one tin atom on an unsupported 1T-phase TiS$_{2}$ monolayer with one sulfur vacancy on the upper side, where it lands from below / r²SCAN+rVV10 (remark: this method missed its lab check) / height above the sheet's mid-plane -3.12 Å
gaseous diethylzinc (ZnEt2), C atom (bonded to 2 H, C and Zn; one of 2 alike), isolated molecule / HSE06 ΔSCF on r²SCAN+rVV10 geometries (remark: its lab check passed, but lacked some of these elements) / core-level C 1s binding energy (from the vacuum level, calibrated to one measured line) 289.47 eV / core-level C 1s binding-energy shift (relative to C bonded to 4 H in gaseous CH4) -1.37 eV
amorphous gallium zinc oxide (Ga:Zn = 2:1 in atomic ratio) with interstitial hydrogen, 168-atom sample no. 8 / r2SCAN (remark: a learned potential made the glass; not checked against measurements; the RPA puts such levels lower in energy) / transition level below conduction band (+1/-1, between each charge's most stable site, counting only the hydride at -1) -0.31 eV / transition level below conduction band (+1/-1, between each charge's most stable site) -0.25 eV
bare Cu(111) surface, reaction CoCp2 → Co(C5H5)* + C5H5* (CoCp2 = bis(cyclopentadienyl)cobalt) at a full inhibitor layer of butanethiol (bound by BuSH → C4H9S* + ½ H2; 6.1 per nm²), less one molecule per cell,, 1.48 nm² cell / rev-vdW-DF2//r²SCAN+rVV10 (remark: not checked against measurements; a surface atom is drawn up, over an unknown barrier; from a constrained structure, not a true saddle) / transition-state energy (relative to the separated reactants) 3.60 eV / activation barrier (from the adsorbed state) 4.00 eV / shift of the transition-state energy by the inhibitor (inhibited less uninhibited surface, each at its best site) 2.86 eV
dissociative electron attachment to gas-phase AlF$_{2}$I yielding AlF$_{2}$⁻ + I / CCSD(T)//ωB97X-D3(BJ) (remark: not checked against measurements) / thermochemical threshold energy at 0 K 1.45 eV
Au (space group #225), freestanding 1.75-nm-thick (110)-oriented thin film, 12 atomic layers / PBEsol on rescaled r²SCAN geometries (remark: not checked against measurements) / excess energy over the bulk crystal (0 K) 0.151 eV/atom / excess energy per nominal surface area (0 K) 1.23 J/m²
amorphous In-Ga-Zn oxide (In:Ga:Zn = 1:1:4), Zn atom (bonded to 4 O; 3.31 Å from the defect) at an O vacancy holding two H (charge 0; as two H on metals; the missing O was bonded to 1 Ga and 2 Zn; nearest metals Zn at 1.8 Å, Zn at 1.9 Å, Ga at 2.4 Å, Zn at 3.3 Å and Ga at 3.3 Å) / LAK on r²SCAN geometries (remark: such values missed their lab check; a learned potential made the glass) / quadrupole coupling C_Q of ⁶⁷Zn 16.8 MHz
wurtzite AlN (space group #186), Fe replacing Al, in its lowest form at each charge / r2SCAN (remark: not checked against measurements) / lowest principal value of the elastic dipole (positive if it expands the crystal) (charge -1, Fermi level at the valence band top) -0.2 eV / middle principal value of the elastic dipole (positive if it expands the crystal) (charge -1, Fermi level at the valence band top) 9.8 eV / highest principal value of the elastic dipole (positive if it expands the crystal) (charge -1, Fermi level at the valence band top) 9.8 eV
gaseous SiMe2(SMe), name: (methanethiolato)dimethylsilicon / ωB97M-V without VV10//ωB97X-D3(BJ) (remark: not checked against measurements) / mean static electronic polarizability 14.0 Å³
β-Si3N4 (space group P63/m), Ti on Si's site next to interstitial H, charge 0, Cs symmetry, local vibrational mode: the 3rd highest of 3, mostly of atoms other than the defect's H, in a phonon gap / HSE06 at r²SCAN's lattice (remark: its lab check passed, but had no case like this) / harmonic wavenumber 793 cm-1
CH$_{3}$O adsorbed on the Al/Co-terminated CoAl(110) surface / optB88-vdW//rev-vdW-DF2 (remark: the same calculation in rev-vdW-DF2 missed its lab check) / formation energy (against CH4(g), H2O(g) and H2(g)) -0.08 eV
acetylacetone (enol) adsorbed on bare bixbyite Y2O3(111), coverage 0.52 per nm², intact / r²SCAN+rVV10 (remark: at best metastable, as a reacted form is lower in r2SCAN+rVV10) / deformation energy of the surface 0.96 eV / deformation energy of the adsorbate 2.19 eV / interaction energy of the deformed adsorbate and surface -5.52 eV / nonlocal dispersion term of the adsorption energy -0.52 eV
free-standing 2H-MoS$_{2}$ monolayer with Ba at the Mo site / r²SCAN+rVV10 (remark: the same atoms are lower as another defect; not checked against measurements) / formation energy when neutral (from bcc Ba and bcc Mo) 5.36 eV
(001)-(2×1) surface of Ge, clean away from the reaction site, reaction SiH2Cl* → SiH2* + Cl* (decomposition of an adsorbed fragment; the group's Cl moves to a surface Ge atom that is three or more bonds from its site, and its Si atom bonds to a surface Ge atom that is two bonds from its site) at the two atoms of one dimer (Ge-SiH2Cl and Ge-Cl), 2.56 nm² cell / RPBE//r²SCAN+rVV10 (remark: not checked against measurements; a state with two lone dangling bonds may have a lower, spin-polarized form; other bonds change too) / reaction energy 0.79 eV
reaction Al(CH3CH(CH2)CH3)(MeCp)* → Al(MeCp)* + CH3CH(CH2)CH3* on Al/Sc-terminated Al3Sc(111) / rev-vdW-DF2 (remark: this method missed its lab check) / activation barrier from the adsorbed reactant 0.69 eV
InAs (F-43m) with a substitutional silicon concentration of 1.1×10²¹ cm⁻³ (6.25% of the arsenic sublattice), periodic array of neutral dopants, at the undoped r2SCAN+rVV10 lattice, no spin-orbit coupling / LAK on r²SCAN geometries (remark: the same calculation in HSE06 missed its lab check) / rise of the absorption edge 0.527 eV / optical effective mass of the holes 0.502 m_e / unscreened plasma energy 1.75 eV
Si-terminated Mo$_{5}$Si$_{3}$(110) with an adlayer of C atoms, 1.01 nm² cell / RPBE//rev-vdW-DF2 (remark: not checked against measurements) / mean formation energy per adsorbate (1.0 per nm², against CH4(g) and H2(g)) 2.44 eV
the gas-phase reaction AlCl2(OPh) → AlCl2 + OPh / PBE0-D3(BJ) (remark: not checked against measurements) / bond dissociation enthalpy at 298 K 378.1 kJ/mol / reaction entropy at 298 K and 1 bar 168 J/(mol K)
wurtzite AlN with Lu on 33.3% of the cation sites, (0001) film at 0% biaxial strain, one quasi-random Al32Lu16N48 cell, uniform polarization reversal through the layered hexagonal structure / LDA (remark: the same calculation in r2SCAN+rVV10 missed its lab check; real films switch at far lower fields) / intrinsic coercive field from the path's steepest slope (forward) 25.5 MV/cm / intrinsic coercive field from the path's steepest slope (backward) 25.5 MV/cm
isolated system of one neutral titanium atom and one neutral gallium atom, lowest electronic state found, relative to the separate atoms / scalar-relativistic MP2 (remark: not checked against measurements) / interaction energy (2 Å apart) 0.772 eV / interaction energy (2.2 Å apart) -0.165 eV
first transition state in the aqueous oxidation of the Si-Si bond of SiF-Si at a corner of a ten-atom cage cut from silicon and capped with H, as on a (111) face (a cluster model of silicon) by HO2⁻, 3 further explicit waters, etchant at 1 mol/L, multistep oxidation; at this point: Si-O forms and H transfer / ωB97M-V/SMD//B3LYP-D4 / Si-Si Wiberg bond order (bond to the leaving group) 0.95 / intrinsic atomic orbital charge on the central Si 0.65 e / intrinsic atomic orbital charge on the leaving Si 0.21 e / Si-O Wiberg bond order (forming bond) 0.20
gaseous Rh(NH2)(chd), name: amido(1,3-cyclohexadiene)rhodium / binary-encounter-Bethe (BEB) theory on Hartree-Fock orbitals with an ωB97M-V threshold (remark: not checked against measurements; Hartree-Fock's electronic state may differ from DFT's) / peak total electron-impact ionization cross section 22.2 Å² / electron energy at the peak of the ionization cross section 76 eV
amorphous SiO2 with 4.1 OH per nm², reaction O-H* + O-InMe2* → (O)2InMe* + CH4 (later ligand exchange; following O-H* + InMe3 → O-InMe2* + CH4; the grafted In is bonded to one O of the surface), 1.45 nm² cell / transition-state theory on RPBE//r²SCAN+rVV10 (remark: r2SCAN+rVV10 missed its lab check on barriers; one patch of a glass that a learned potential made) / log10 of the rate constant of crossing the barrier in s⁻¹ (100 °C) 0.4 / log10 of the rate constant of crossing the barrier in s⁻¹ (200 °C) 2.9 / log10 of the rate constant of crossing the barrier in s⁻¹ (300 °C) 4.6 / log10 of the rate constant of crossing the barrier in s⁻¹ (400 °C) 5.8
AlHBr$_{2}$⁺ → H⁺ + AlBr$_{2}$ in the gas phase / ωB97M-V//ωB97X-D3(BJ) (remark: not checked against measurements) / dissociation energy at 0 K 6.68 eV
gas-phase reaction H2O + SiCl(OSiH3)3 → HCl + Si(OH)(OSiH3)3, second reactant: a molecular model of a chloride; surface modeled: silica / transition-state theory with Eckart tunneling on PBE0-D3(BJ)//ωB97X-D3(BJ) (remark: not checked against measurements) / log10 of the rate constant in cm³ molecule⁻¹ s⁻¹ (100 °C, high-pressure limit) -25.4 / log10 of the rate constant in cm³ molecule⁻¹ s⁻¹ (200 °C, high-pressure limit) -23.1 / log10 of the rate constant in cm³ molecule⁻¹ s⁻¹ (300 °C, high-pressure limit) -21.6 / log10 of the rate constant in cm³ molecule⁻¹ s⁻¹ (400 °C, high-pressure limit) -20.5
MgO (space group Fm-3m), Sb on Mg's site, charge +1 / HSE06 / on-site force constant of Sb (in any direction) 18.1 eV/Å²
bare TiN(100), reaction [C2H3O2]* + Mo(C6H6)2 → [C2H3O2]Mo(C6H6)* + C6H6 at a full inhibitor layer of acetic acid (bound by AcOH → C2H3O2* + ½ H2; 5.6 per nm²), less one molecule per cell,, 1.78 nm² cell / rev-vdW-DF2//r²SCAN+rVV10 (remark: not checked against measurements; from a constrained structure, not a true saddle) / activation barrier (from the adsorbed state) 3.62 eV
bare alpha-Al$_{2}$O$_{3}$(0001), ligand transfer O* + MoF6 → O-MoF5* + F*, which hands F to a top Al atom (originally bonded to 3 O), 1.37 nm² cell / r²SCAN+rVV10 (remark: not checked against measurements; other bonds change too) / reverse barrier 2.07 eV
Cl adatom defect on a suspended 1T-SnS$_{2}$ monolayer / HSE06 / most stable charge with Fermi level in mid gap 1 e / highest stable charge 1 e / lowest stable charge -1 e
4H-SiC, Cl replacing C, 4H polytype, charge -1, on the C site with 4 Si at 1.88 to 1.90 Å, atom: C with 4 Si at 1.86 to 1.89 Å, 5.4 Å from the defect / PBEsol ΔSCF on r²SCAN geometries (remark: such values missed their lab check) / core-level C 1s binding-energy shift (relative to the same site in the perfect crystal) -0.42 eV / core-level C 1s binding-energy shift (relative to the mean over C's sites in the perfect crystal) -0.45 eV
a-InGaZnO (In:Ga:Zn = 5:1:3), O atom (bonded to 2 In and 2 Zn; 2.88 Å from the defect) at an O vacancy (charge 0; the missing O was bonded to 3 In and 1 Zn; nearest metals In at 1.7 Å, In at 1.8 Å, In at 2.7 Å, Zn at 2.7 Å and In at 3.6 Å) / LAK on r²SCAN geometries (remark: such values missed their lab check; a learned potential made the glass) / quadrupole coupling C_Q of ¹⁷O 2.55 MHz
CHC(O)O on Ir(111) / optB88-vdW//rev-vdW-DF2 (remark: the same calculation in rev-vdW-DF2 missed its lab check) / formation energy (against CH4(g), H2O(g) and H2(g)) 2.83 eV